First-principles data

the aqueous cleavage of the Si-O bond of Si(NH2)(OH)2-OSiH3 (a cluster model of silicon oxynitride) by OH⁻, 3 further explicit waters, etchant at 1 mol/L, associative path by ωB97M-V/C-PCM//B3LYP-D4 (remark: this method missed its lab check; the change with temperature is unreliable) -> log10 of the Eyring rate per bond in s⁻¹ (80 °C, 1 mol/L of etchant) 5.7
acid hydrolysis of the Ge–O bond in Ge(OH)3-OSi(OH)3 (a cluster model of SiGe oxide) with aqueous H3O⁺, plus 3 explicit H2O, etchant conc. 1 M, proceeding associatively by PBE0-D3(BJ)/SMD//B3LYP-D4 (remark: this method missed its lab check; the change with temperature is unreliable; probably too high, as the hydronium must stay beside the bond) -> log10 of the Eyring rate per bond in s⁻¹ (80 °C, 1 mol/L of etchant) 1.7, log10 of the Eyring rate per bond in s⁻¹ (160 °C, 1 mol/L of etchant) 1.6
reaction in which H2O2 oxidizes the Si-Si bond of the silicon model cluster SiH(SiH3)2-SiH3 in water, microsolvated by 3 additional H2O, c(etchant) = 1 mol/L, oxidation in multiple steps by ωB97M-V/C-PCM//B3LYP-D4 (remark: this method missed its lab check; the change with temperature is unreliable) -> log10 of the Eyring rate per bond in s⁻¹ (80 °C, 1 mol/L of etchant) -9.4
oxidation of the Si–Ge bond in the SiGe cluster model SiH(OH)2-GeH3 by HO2⁻ in water, microsolvated by 3 additional H2O, c(etchant) = 1 mol/L, oxidation in multiple steps by LC-ωPBE-D3(BJ)/SMD//B3LYP-D4 (remark: this method missed its lab check; the change with temperature is unreliable; ωB97M-V's barriers for Ge and SiGe are far above those from measured etch rates) -> log10 of the Eyring rate per bond in s⁻¹ (80 °C, 1 mol/L of etchant) 5.0
Si–N bond cleavage in Si(NH2)3-N(SiH3)2 (a silicon nitride cluster model) by OH⁻ with N(CH3)4⁺ in aqueous solution, 3 more waters included explicitly, 1 mol dm⁻³ etchant with its components already associated, proceeds associatively by r2SCAN-D4/SMD//B3LYP-D4 (remark: this method missed its lab check; the change with temperature is unreliable; ωB97M-V's Si-N barriers are far below those from measured etch rates) -> log10 of the Eyring rate per bond in s⁻¹ (80 °C, 1 mol/L of preassociated etchant) 3.4
NH3-mediated Si–O bond cleavage of Si(OH)3-OH in water, plus 3 explicit H2O, etchant conc. 1 M, proceeding associatively by r2SCAN-D4/SMD//B3LYP-D4 (remark: this method missed its lab check; the change with temperature is unreliable) -> log10 of the Eyring rate per bond in s⁻¹ (80 °C, 1 mol/L of etchant) -2.9
the aqueous cleavage of the Si-N bond of Si(NH2)3-NH2 (a cluster model of silicon nitride) by water, 3 further explicit waters, in pure water, associative path by LC-ωPBE-D3(BJ)/SMD//B3LYP-D4 (remark: this method missed its lab check; the change with temperature is unreliable; ωB97M-V's Si-N barriers are far below those from measured etch rates) -> log10 of the Eyring rate per bond in s⁻¹ (80 °C, in pure water) 0.9, log10 of the Eyring rate per bond in s⁻¹ (160 °C, in pure water) 1.7
HF attack on a GeH2(OH)-SiH3 cluster representing SiGe with Ge–Si bond rupture in aqueous medium, 3 additional explicit water molecules, 1 M etchant, direct pathway without adduct formation by ωB97M-V/C-PCM//B3LYP-D4 (remark: this method missed its lab check; the change with temperature is unreliable; ωB97M-V's barriers for Ge and SiGe are far above those from measured etch rates) -> log10 of the Eyring rate per bond in s⁻¹ (80 °C, 1 mol/L of etchant) -12.0
oxidation by aqueous H2O2 of the Ge–H bond in SiGe modeled as a Ge(GeH3)2(SiH3)–H cluster, extra explicit H2O: 3, etchant: 1 mol/L, mechanism: one-step oxidation by ωB97M-V/C-PCM//B3LYP-D4 (remark: this method missed its lab check; the change with temperature is unreliable; B3LYP-D4 and ωB97M-V disagree, so the saddle may be misplaced; probably too high, as this functional overestimates saddles with a long O-O bond; ωB97M-V's barriers for Ge and SiGe are far above those from measured etch rates) -> log10 of the Eyring rate per bond in s⁻¹ (80 °C, 1 mol/L of etchant) -13.5
HF attack on an Y(OH)2(H2O)-OY(OH)2(H2O) cluster representing Y2O3 with Y–O bond rupture in aqueous medium, explicit solvation by 3 further H2O, 1 mol dm⁻³ etchant, mechanism in which the metal first coordinates the new ligand by LC-ωPBE-D3(BJ)/SMD//B3LYP-D4 (remark: this method missed its lab check; the change with temperature is unreliable; the metal has fewer neighbors than in many solids, so may react far more easily than its film; the metal may hold too few waters; ωB97M-V's barriers on metals are below measured ones; forms with a further bridge, which can be much lower, were left out) -> log10 of the Eyring rate per bond in s⁻¹ (80 °C, 1 mol/L of etchant) 7.8
the aqueous cleavage of the Zr-N bond of ZrF3-NHZr(OH)3 (a cluster model of the oxidised surface of a nitride of Zr) by F⁻, 3 further explicit waters, etchant at 1 mol/L, a path on which the metal first binds the new group by PBE0-D3(BJ)/SMD//B3LYP-D4 (remark: this method missed its lab check; the change with temperature is unreliable; the metal has fewer neighbors than in many solids, so may react far more easily than its film; the metal may hold too few waters; ωB97M-V's barriers on metals are below measured ones; forms with a further bridge, which can be much lower, were left out) -> log10 of the Eyring rate per bond in s⁻¹ (80 °C, 1 mol/L of etchant) 1.1
neutral aqueous hydrolysis of Si(OH)3–OSiH3 (a cluster mimicking SiO2) at the Si–O bond, extra explicit H2O: 3, medium: pure water, mechanism: associative by r2SCAN-D4/SMD//B3LYP-D4 (remark: this method missed its lab check; the change with temperature is unreliable) -> log10 of the Eyring rate per bond in s⁻¹ (80 °C, in pure water) 0.6, log10 of the Eyring rate per bond in s⁻¹ (160 °C, in pure water) 1.0
H3O⁺-assisted cleavage of the Si–N bond of Si(NHSiH3)2(NH2)-NH2 (a Si3N4 model cluster) by HF in water, 3 more waters included explicitly, 1 mol dm⁻³ etchant with its components already associated, proceeds associatively by PBE0-D3(BJ)/SMD//B3LYP-D4 (remark: this method missed its lab check; the change with temperature is unreliable; rough, as its top isn't a saddle; ωB97M-V's Si-N barriers are far below those from measured etch rates) -> log10 of the Eyring rate per bond in s⁻¹ (80 °C, 1 mol/L of preassociated etchant) 6.7
Si–N bond cleavage in the silicon nitride cluster model Si(NH2)3-NH2 by HF with HCl in aqueous solution, 3 more waters included explicitly, 1 mol dm⁻³ etchant with its components already associated, proceeds associatively by PBE0-D3(BJ)/SMD//B3LYP-D4 (remark: this method missed its lab check; the change with temperature is unreliable; ωB97M-V's Si-N barriers are far below those from measured etch rates) -> log10 of the Eyring rate per bond in s⁻¹ (80 °C, 1 mol/L of preassociated etchant) 7.1
H2SO4-facilitated water attack on cluster-modeled SiO2 (Si(OSiH3)2F-OSiH3) with Si-O bond rupture in an aqueous medium, 3 more waters included explicitly, 1 mol dm⁻³ etchant with its components already associated, proceeds associatively by LC-ωPBE-D3(BJ)/SMD//B3LYP-D4 (remark: this method missed its lab check; the change with temperature is unreliable) -> log10 of the Eyring rate per bond in s⁻¹ (80 °C, 1 mol/L of preassociated etchant) 0.9, log10 of the Eyring rate per bond in s⁻¹ (160 °C, 1 mol/L of preassociated etchant) 1.2
aqueous oxidation of the Si-Si bond of Si(SiH3)(NH2)(OH)-SiH3 (a cluster model of silicon with nitrogen) by peracetic acid, microsolvated by 3 additional H2O, c(etchant) = 1 mol/L, oxidation in multiple steps by PBE0-D3(BJ)/SMD//B3LYP-D4 (remark: this method missed its lab check; the change with temperature is unreliable) -> log10 of the Eyring rate per bond in s⁻¹ (80 °C, 1 mol/L of etchant) 5.1
aqueous oxidation of the Si-H bond of Si(OSiH3)3-H (a cluster model of silicon's native oxide) by peracetic acid, microsolvated by 3 additional H2O, c(etchant) = 1 mol/L, oxidation in multiple steps by r2SCAN-D4/SMD//B3LYP-D4 (remark: this method missed its lab check; the change with temperature is unreliable) -> log10 of the Eyring rate per bond in s⁻¹ (80 °C, 1 mol/L of etchant) 1.8
oxidation of the Si–Si bond in the silicon cluster model Si(SiH3)F2-SiH3 by HO2⁻ in aqueous solution, microsolvated by 3 additional H2O, c(etchant) = 1 mol/L, oxidation in multiple steps by PBE0-D3(BJ)/SMD//B3LYP-D4 (remark: this method missed its lab check; the change with temperature is unreliable) -> log10 of the Eyring rate per bond in s⁻¹ (80 °C, 1 mol/L of etchant) 7.4
aqueous GeH2(SiH3)-OH + HF2⁻ reaction (Ge–O cleavage, SiGe cluster model), plus 3 explicit H2O, etchant conc. 1 M, proceeding associatively by DLPNO-CCSD(T)/CBS//B3LYP-D4 plus ωB97M-V/SMD solvation (remark: this method missed its lab check; the change with temperature is unreliable) -> log10 of the Eyring rate per bond in s⁻¹ (80 °C, 1 mol/L of etchant) 1.7
the aqueous cleavage of the Si-C bond of Si(OH)2F-CH2SiH3 (a cluster model of SiC or SiCO) by HF, 3 further explicit waters, etchant at 1 mol/L, direct path with no adduct by PBE0-D3(BJ)/SMD//B3LYP-D4 (remark: this method missed its lab check; the change with temperature is unreliable) -> log10 of the Eyring rate per bond in s⁻¹ (80 °C, 1 mol/L of etchant) -11.6
aqueous reaction in which water, with the aid of HF, breaks the Si-F bond on post-halogen-etch silicon (modeled as the cluster SiH(SiH3)2-F), 3 additional explicit water molecules, 1 M etchant, direct pathway without adduct formation by ωB97M-V/C-PCM//B3LYP-D4 (remark: this method missed its lab check; the change with temperature is unreliable) -> log10 of the Eyring rate per bond in s⁻¹ (80 °C, 1 mol/L of etchant) -0.5
H3PO4 attack on a VO(OH)2-OVO(OH)2 cluster representing V2O5 with V–O bond rupture in aqueous medium, explicit solvation by 3 further H2O, 1 mol dm⁻³ etchant, mechanism in which the metal first coordinates the new ligand by PBE0-D3(BJ)/SMD//B3LYP-D4 (remark: this method missed its lab check; the change with temperature is unreliable; the metal has fewer neighbors than in many solids, so may react far more easily than its film; the metal may hold too few waters; ωB97M-V's barriers on metals are below measured ones; forms with a further bridge, which can be much lower, were left out) -> log10 of the Eyring rate per bond in s⁻¹ (80 °C, 1 mol/L of etchant) 4.1, log10 of the Eyring rate per bond in s⁻¹ (160 °C, 1 mol/L of etchant) 3.5
the aqueous cleavage of the Ga-N bond of Ga(OH)2(H2O)-NHGa(OH)2(H2O) (a cluster model of GaN) by H3PO4, 3 further explicit waters, etchant at 1 mol/L, a path on which the metal first binds the new group by LC-ωPBE-D3(BJ)/SMD//B3LYP-D4 (remark: this method missed its lab check; the change with temperature is unreliable; the metal has fewer neighbors than in many solids, so may react far more easily than its film; the metal may hold too few waters; ωB97M-V's barriers on metals are below measured ones; forms with a further bridge, which can be much lower, were left out) -> log10 of the Eyring rate per bond in s⁻¹ (80 °C, 1 mol/L of etchant) 2.6, log10 of the Eyring rate per bond in s⁻¹ (160 °C, 1 mol/L of etchant) 4.6
aqueous cleavage of the Si-O bond of Si(CH3)2-O in the ring Si(CH3)2O(SiH2O)2 (a cluster model of a low-k organosilicate) by OH⁻, plus 3 explicit H2O, etchant conc. 1 M, proceeding associatively by PBE0-D3(BJ)/SMD//B3LYP-D4 (remark: this method missed its lab check; the change with temperature is unreliable) -> log10 of the Eyring rate per bond in s⁻¹ (80 °C, 1 mol/L of etchant) 1.7
reaction in which H2O2 oxidizes the Si-Si bond of the silicon model cluster Si(SiH3)(OH)F-SiH3 in water, microsolvated by 3 additional H2O, c(etchant) = 1 mol/L, oxidation in multiple steps by PBE0-D3(BJ)/SMD//B3LYP-D4 (remark: this method missed its lab check; the change with temperature is unreliable) -> log10 of the Eyring rate per bond in s⁻¹ (80 °C, 1 mol/L of etchant) 0.0
the aqueous cleavage of the Hf-O bond of Hf(OH)3-OTi(OH)3 (a cluster model of doped or mixed HfO2) by OH⁻, 3 further explicit waters, etchant at 1 mol/L, hydrolysis by ωB97M-V/C-PCM//B3LYP-D4 (remark: this method missed its lab check; the change with temperature is unreliable; the metal has fewer neighbors than in many solids, so may react far more easily than its film; the metal may hold too few waters; ωB97M-V's barriers on metals are below measured ones; forms with a further bridge, which can be much lower, were left out) -> log10 of the Eyring rate per bond in s⁻¹ (80 °C, 1 mol/L of etchant) 0.1
the aqueous cleavage of the Si-O bond of Si(OH)3-OHf(OH)3 (a cluster model of a silicate of Hf) by water, 3 further explicit waters, in pure water, associative path by LC-ωPBE-D3(BJ)/SMD//B3LYP-D4 (remark: this method missed its lab check; the change with temperature is unreliable; the metal has fewer neighbors than in many solids, so may react far more easily than its film; the metal may hold too few waters; forms with a further bridge, which can be much lower, were left out) -> log10 of the Eyring rate per bond in s⁻¹ (80 °C, in pure water) 2.0, log10 of the Eyring rate per bond in s⁻¹ (160 °C, in pure water) 3.8
the aqueous cleavage of the Si-F bond of Si(SiH3)3-F (a cluster model of silicon after a halogen's etch) by OH⁻, 3 further explicit waters, etchant at 1 mol/L, associative path by r2SCAN-D4/SMD//B3LYP-D4 (remark: this method missed its lab check; the change with temperature is unreliable; rough, as its top isn't a saddle) -> log10 of the Eyring rate per bond in s⁻¹ (80 °C, 1 mol/L of etchant) 8.2
aqueous cleavage of the Si-O bond of Si(OH)2-O in the ring Si(OH)2O(SiH2O)3 (a cluster model of SiO2) by HF with H3O⁺, 3 more waters included explicitly, 1 mol dm⁻³ etchant with its components already associated, proceeds associatively by r2SCAN-D4/SMD//B3LYP-D4 (remark: this method missed its lab check; the change with temperature is unreliable) -> log10 of the Eyring rate per bond in s⁻¹ (80 °C, 1 mol/L of preassociated etchant) 2.8
the aqueous cleavage of the Si-O bond of SiH(SiH3)2-OH (a cluster model of silicon) by HF2⁻, 3 further explicit waters, etchant at 1 mol/L, associative path by r2SCAN-D4/SMD//B3LYP-D4 (remark: this method missed its lab check; the change with temperature is unreliable) -> log10 of the Eyring rate per bond in s⁻¹ (80 °C, 1 mol/L of etchant) 4.7
the aqueous oxidation of the Si-Si bond of SiH(OH)-Si on an edge of a ten-atom cage cut from silicon and capped with H, as on a (100) face (a cluster model of silicon) by peracetic acid, 3 further explicit waters, etchant at 1 mol/L, multistep oxidation by LC-ωPBE-D3(BJ)/SMD//B3LYP-D4 (remark: this method missed its lab check; the change with temperature is unreliable; a lower path may exist) -> log10 of the Eyring rate per bond in s⁻¹ (80 °C, 1 mol/L of etchant) -3.4
the aqueous cleavage of the Ge-S bond of Ge(OH)3-SGeH3 (a cluster model of sulfur-passivated germanium) by HF2⁻, 3 further explicit waters, etchant at 1 mol/L, associative path by ωB97M-V/C-PCM//B3LYP-D4 (remark: this method missed its lab check; the change with temperature is unreliable) -> log10 of the Eyring rate per bond in s⁻¹ (80 °C, 1 mol/L of etchant) 3.8